compound & space group & case & method & remark & result \\
\hline
Y$_{2}$Rh$_{3}$Ge (yttrium rhodium germanide) & R-3m & (11-20) surface orientation, in-plane transport direction orthogonal to [1-10-1], no grain boundaries, purely diffuse surface scattering & r²SCAN + a Boltzmann size-effect model & not checked against measurements; its bulk resistivity comes from a calculation that missed its lab check & resistivity of a 5 nm wide square wire at 295 K 61.1 μΩ cm; resistivity of a 10 nm wide square wire at 295 K 45.3 μΩ cm; resistivity of a 20 nm wide square wire at 295 K 37.5 μΩ cm \\
tetragonal pentamolybdenum trisilicide & I4/mcm & orientation-averaged, single crystal, diffuse surface scattering (p = 0) & PBEsol + a Boltzmann size-effect model & not checked against measurements; its bulk resistivity comes from a calculation that missed its lab check & resistivity of a 5 nm wide square wire at 295 K 74.3 μΩ cm; resistivity of a 10 nm wide square wire at 295 K 58.4 μΩ cm; resistivity of a 20 nm wide square wire at 295 K 50.8 μΩ cm; resistivity of a 50 nm wide square wire at 295 K 46.5 μΩ cm \\
δ′-Al3Li & Pm-3m & (111) top surface, current along [10-1], single crystal with fully diffuse surfaces & r²SCAN + a Boltzmann size-effect model & not checked against measurements; its bulk resistivity comes from a calculation that missed its lab check & resistivity of a 5 nm wide square wire at 295 K 17.9 μΩ cm; resistivity of a 10 nm wide square wire at 295 K 11.5 μΩ cm; resistivity of a 20 nm wide square wire at 295 K 8.12 μΩ cm \\
YIr$_{2}$Si$_{2}$ (yttrium iridium silicide) & I4/mmm & (101) surface orientation, in-plane transport direction orthogonal to [010], no grain boundaries, purely diffuse surface scattering & r²SCAN + a Boltzmann size-effect model & not checked against measurements; its bulk resistivity comes from a calculation that missed its lab check & resistivity of a 5 nm wide square wire at 295 K 36.6 μΩ cm; resistivity of a 10 nm wide square wire at 295 K 24.7 μΩ cm; resistivity of a 20 nm wide square wire at 295 K 18.7 μΩ cm \\
Heusler LuCu$_{2}$In & Fm-3m & monocrystalline with (001) top facet, current flow along [110], zero surface specularity & r²SCAN + a Boltzmann size-effect model & not checked against measurements; its bulk resistivity comes from a calculation that missed its lab check & resistivity of a 5 nm wide square wire at 295 K 46.0 μΩ cm; resistivity of a 10 nm wide square wire at 295 K 29.3 μΩ cm; resistivity of a 20 nm wide square wire at 295 K 21.0 μΩ cm \\
α-titanium & - & monocrystalline with (10-11) top facet, current flow along [-12-10], zero surface specularity & PBEsol + a Boltzmann size-effect model & not checked against measurements; the lattice has imaginary phonons at 295 K in one or more functionals & resistivity of a 5 nm wide square wire at 295 K 72.4 μΩ cm; resistivity of a 10 nm wide square wire at 295 K 60.2 μΩ cm; resistivity of a 20 nm wide square wire at 295 K 54.3 μΩ cm \\
L21 Ni$_{2}$ZnGe & - & monocrystalline with (110) top facet, current flow along [1-10], zero surface specularity & r²SCAN + a Boltzmann size-effect model & not checked against measurements; its bulk resistivity comes from a calculation that missed its lab check & resistivity of a 5 nm wide square wire at 295 K 30.0 μΩ cm; resistivity of a 10 nm wide square wire at 295 K 22.1 μΩ cm; resistivity of a 20 nm wide square wire at 295 K 18.0 μΩ cm \\
L12 ScPd$_{3}$ & - & orientation-averaged, single crystal, diffuse surface scattering (p = 0) & r²SCAN+SOC + a Boltzmann size-effect model & not checked against measurements; its bulk resistivity comes from a calculation that missed its lab check & resistivity of a 5 nm wide square wire at 295 K 40.1 μΩ cm; resistivity of a 10 nm wide square wire at 295 K 26.5 μΩ cm; resistivity of a 20 nm wide square wire at 295 K 19.3 μΩ cm; resistivity of a 50 nm wide square wire at 295 K 14.7 μΩ cm \\
LiIr intermetallic & P-6m2 & monocrystalline with (11-20) top facet, current flow along [0001], zero surface specularity & r²SCAN + a Boltzmann size-effect model & not checked against measurements; its bulk resistivity comes from a calculation that missed its lab check & resistivity of a 5 nm wide square wire at 295 K 5040 μΩ cm; resistivity of a 10 nm wide square wire at 295 K 3040 μΩ cm; resistivity of a 20 nm wide square wire at 295 K 2070 μΩ cm \\
L12 TiRh$_{3}$ & - & monocrystalline with (111) top facet, current flow along [10-1], zero surface specularity & r²SCAN + a Boltzmann size-effect model & not checked against measurements; its bulk resistivity comes from a calculation that missed its lab check & resistivity of a 5 nm wide square wire at 295 K 27.0 μΩ cm; resistivity of a 10 nm wide square wire at 295 K 19.4 μΩ cm; resistivity of a 20 nm wide square wire at 295 K 15.5 μΩ cm \\
Ni$_{2}$Ga$_{3}$ intermetallic & P-3m1 & (11-20) surface orientation, in-plane transport direction orthogonal to [0001], no grain boundaries, purely diffuse surface scattering & r²SCAN + a Boltzmann size-effect model & not checked against measurements; its bulk resistivity comes from a calculation that missed its lab check & resistivity of a 5 nm wide square wire at 295 K 25.8 μΩ cm; resistivity of a 10 nm wide square wire at 295 K 16.0 μΩ cm; resistivity of a 20 nm wide square wire at 295 K 11.0 μΩ cm \\
dizirconium silicide & I4/mcm & (001) surface orientation, in-plane transport direction orthogonal to [100], no grain boundaries, purely diffuse surface scattering & r²SCAN + a Boltzmann size-effect model & not checked against measurements; its bulk resistivity comes from a calculation that missed its lab check & resistivity of a 5 nm wide square wire at 295 K 91.1 μΩ cm; resistivity of a 10 nm wide square wire at 295 K 60.7 μΩ cm; resistivity of a 20 nm wide square wire at 295 K 45.4 μΩ cm \\
L12 ZrRh$_{3}$ & Pm-3m & monocrystalline with (111) top facet, current flow along [10-1], zero surface specularity & r²SCAN + a Boltzmann size-effect model & not checked against measurements; its bulk resistivity comes from a calculation that missed its lab check & resistivity of a 5 nm wide square wire at 295 K 27.5 μΩ cm; resistivity of a 10 nm wide square wire at 295 K 19.6 μΩ cm; resistivity of a 20 nm wide square wire at 295 K 15.5 μΩ cm \\
SrNi$_{3}$Ge$_{2}$ (strontium nickel germanide) & P6$_{3}$/mmc & monocrystalline with (11-20) top facet, current flow along [1-100], zero surface specularity & r²SCAN + a Boltzmann size-effect model & not checked against measurements; its bulk resistivity comes from a calculation that missed its lab check & resistivity of a 5 nm wide square wire at 295 K 18.8 μΩ cm; resistivity of a 10 nm wide square wire at 295 K 13.7 μΩ cm; resistivity of a 20 nm wide square wire at 295 K 11.1 μΩ cm \\
antifluorite dirhodium phosphide & - & orientation-averaged, single crystal, diffuse surface scattering (p = 0) & r²SCAN + a Boltzmann size-effect model & not checked against measurements; its bulk resistivity comes from a calculation that missed its lab check & resistivity of a 5 nm wide square wire at 295 K 22.1 μΩ cm; resistivity of a 10 nm wide square wire at 295 K 13.0 μΩ cm; resistivity of a 20 nm wide square wire at 295 K 8.40 μΩ cm; resistivity of a 50 nm wide square wire at 295 K 5.57 μΩ cm \\
γ2′-AuCd & - & orientation-averaged, single crystal, diffuse surface scattering (p = 0) & RPBE + a Boltzmann size-effect model & not checked against measurements; its bulk resistivity comes from a calculation that missed its lab check & resistivity of a 5 nm wide square wire at 295 K 29.4 μΩ cm; resistivity of a 10 nm wide square wire at 295 K 19.8 μΩ cm; resistivity of a 20 nm wide square wire at 295 K 14.9 μΩ cm; resistivity of a 50 nm wide square wire at 295 K 12.2 μΩ cm \\
L1₁-ordered PtCu & - & orientation-averaged, single crystal, diffuse surface scattering (p = 0) & r²SCAN + a Boltzmann size-effect model & not checked against measurements; its bulk resistivity comes from a calculation that missed its lab check & resistivity of a 5 nm wide square wire at 295 K 23.3 μΩ cm; resistivity of a 10 nm wide square wire at 295 K 13.4 μΩ cm; resistivity of a 20 nm wide square wire at 295 K 8.39 μΩ cm; resistivity of a 50 nm wide square wire at 295 K 5.37 μΩ cm \\
CaCu$_{4}$In intermetallic & F-43m & monocrystalline with (111) top facet, current flow along [10-1], zero surface specularity & r²SCAN + a Boltzmann size-effect model & not checked against measurements; its bulk resistivity comes from a calculation that missed its lab check & resistivity of a 5 nm wide square wire at 295 K 37.5 μΩ cm; resistivity of a 10 nm wide square wire at 295 K 25.8 μΩ cm; resistivity of a 20 nm wide square wire at 295 K 19.9 μΩ cm \\
Li2RhAl & F-43m & averaged over orientations, single crystal with fully diffuse surfaces & PBEsol + a Boltzmann size-effect model & not checked against measurements; its bulk resistivity comes from a calculation that missed its lab check & resistivity of a 5 nm wide square wire at 295 K 25.2 μΩ cm; resistivity of a 10 nm wide square wire at 295 K 16.0 μΩ cm; resistivity of a 20 nm wide square wire at 295 K 11.4 μΩ cm; resistivity of a 50 nm wide square wire at 295 K 8.64 μΩ cm \\
rock-salt zirconium monophosphide & - & monocrystalline with (110) top facet, current flow along [1-10], zero surface specularity & r²SCAN + a Boltzmann size-effect model & not checked against measurements; its bulk resistivity comes from a calculation that missed its lab check & resistivity of a 5 nm wide square wire at 295 K 46.8 μΩ cm; resistivity of a 10 nm wide square wire at 295 K 36.6 μΩ cm; resistivity of a 20 nm wide square wire at 295 K 31.9 μΩ cm \\
Nb2B3 & Cmcm & (001) top surface, current in that plane and perpendicular to [100], single crystal with fully diffuse surfaces & r²SCAN + a Boltzmann size-effect model & not checked against measurements; its bulk resistivity comes from a calculation that missed its lab check & resistivity of a 5 nm wide square wire at 295 K 46.7 μΩ cm; resistivity of a 10 nm wide square wire at 295 K 31.4 μΩ cm; resistivity of a 20 nm wide square wire at 295 K 23.7 μΩ cm \\
tetragonal NiZn & - & monocrystalline with (110) top facet, current flow along [001], zero surface specularity & r²SCAN + a Boltzmann size-effect model & not checked against measurements; its bulk resistivity comes from a calculation that missed its lab check & resistivity of a 5 nm wide square wire at 295 K 14.9 μΩ cm; resistivity of a 10 nm wide square wire at 295 K 8.75 μΩ cm; resistivity of a 20 nm wide square wire at 295 K 5.60 μΩ cm \\
FeB-type HfSi & Pnma & (011) top surface, current in that plane and perpendicular to [01-1], single crystal with fully diffuse surfaces & r²SCAN + a Boltzmann size-effect model & not checked against measurements; its bulk resistivity comes from a calculation that missed its lab check & resistivity of a 5 nm wide square wire at 295 K 84.5 μΩ cm; resistivity of a 10 nm wide square wire at 295 K 51.5 μΩ cm; resistivity of a 20 nm wide square wire at 295 K 34.5 μΩ cm \\
FeB-type titanium monoboride & - & (010) surface orientation, in-plane transport direction orthogonal to [001], no grain boundaries, purely diffuse surface scattering & r²SCAN + a Boltzmann size-effect model & not checked against measurements; its bulk resistivity comes from a calculation that missed its lab check & resistivity of a 5 nm wide square wire at 295 K 68.6 μΩ cm; resistivity of a 10 nm wide square wire at 295 K 46.5 μΩ cm; resistivity of a 20 nm wide square wire at 295 K 35.6 μΩ cm \\
LuNi4B & P6/mmm & averaged over orientations, single crystal with fully diffuse surfaces & RPBE + a Boltzmann size-effect model & not checked against measurements; its bulk resistivity comes from a calculation that missed its lab check & resistivity of a 5 nm wide square wire at 295 K 61.6 μΩ cm; resistivity of a 10 nm wide square wire at 295 K 41.4 μΩ cm; resistivity of a 20 nm wide square wire at 295 K 31.1 μΩ cm; resistivity of a 50 nm wide square wire at 295 K 25.1 μΩ cm \\
MoPt$_{2}$ intermetallic & Immm & monocrystalline with (101) top facet, current flow along [010], zero surface specularity & PBEsol + a Boltzmann size-effect model & not checked against measurements; its bulk resistivity comes from a calculation that missed its lab check; the lattice has imaginary phonons at 295 K in one or more functionals & resistivity of a 5 nm wide square wire at 295 K 42.1 μΩ cm; resistivity of a 10 nm wide square wire at 295 K 29.5 μΩ cm; resistivity of a 20 nm wide square wire at 295 K 23.2 μΩ cm \\
Cd$_{3}$In intermetallic & Pm-3m & (001) surface orientation, in-plane transport direction orthogonal to [100], no grain boundaries, purely diffuse surface scattering & PBEsol + a Boltzmann size-effect model & not checked against measurements; its bulk resistivity comes from a calculation that missed its lab check; the lattice has imaginary phonons at 295 K in one or more functionals & resistivity of a 5 nm wide square wire at 295 K 25.4 μΩ cm; resistivity of a 10 nm wide square wire at 295 K 16.4 μΩ cm; resistivity of a 20 nm wide square wire at 295 K 11.9 μΩ cm \\
filled Re3B-type V$_{3}$PN & - & (100) surface orientation, in-plane transport direction orthogonal to [001], no grain boundaries, purely diffuse surface scattering & r²SCAN + a Boltzmann size-effect model & not checked against measurements; its bulk resistivity comes from a calculation that missed its lab check; the mean free path is too short for Boltzmann transport to be reliable & resistivity of a 5 nm wide square wire at 295 K 135 μΩ cm; resistivity of a 10 nm wide square wire at 295 K 113 μΩ cm; resistivity of a 20 nm wide square wire at 295 K 103 μΩ cm \\
hcp calcium metal & - & orientation-averaged, single crystal, diffuse surface scattering (p = 0) & PBEsol + a Boltzmann size-effect model & not checked against measurements & resistivity of a 5 nm wide square wire at 295 K 54.4 μΩ cm; resistivity of a 10 nm wide square wire at 295 K 31.8 μΩ cm; resistivity of a 20 nm wide square wire at 295 K 20.1 μΩ cm; resistivity of a 50 nm wide square wire at 295 K 13.0 μΩ cm \\
Li2PtGa & F-43m & (110) top surface, current in that plane and perpendicular to [1-10], single crystal with fully diffuse surfaces & r²SCAN + a Boltzmann size-effect model & not checked against measurements; its bulk resistivity comes from a calculation that missed its lab check & resistivity of a 5 nm wide square wire at 295 K 29.7 μΩ cm; resistivity of a 10 nm wide square wire at 295 K 18.8 μΩ cm; resistivity of a 20 nm wide square wire at 295 K 13.4 μΩ cm \\
Mg$_{2}$Cu intermetallic & Fddd & (001) surface on top, [110] current flow, single-crystal, purely diffuse surfaces, axes labelled a shortest, c longest & r²SCAN + a Boltzmann size-effect model & not checked against measurements; its bulk resistivity comes from a calculation that missed its lab check & resistivity of a 5 nm wide square wire at 295 K 29.9 μΩ cm; resistivity of a 10 nm wide square wire at 295 K 18.5 μΩ cm; resistivity of a 20 nm wide square wire at 295 K 12.5 μΩ cm \\
Sc$_{3}$MgRu$_{2}$ intermetallic & P4/mmm & orientation-averaged, single crystal, diffuse surface scattering (p = 0) & PBEsol + a Boltzmann size-effect model & not checked against measurements; its bulk resistivity comes from a calculation that missed its lab check & resistivity of a 5 nm wide square wire at 295 K 38.1 μΩ cm; resistivity of a 10 nm wide square wire at 295 K 25.0 μΩ cm; resistivity of a 20 nm wide square wire at 295 K 18.4 μΩ cm; resistivity of a 50 nm wide square wire at 295 K 14.6 μΩ cm \\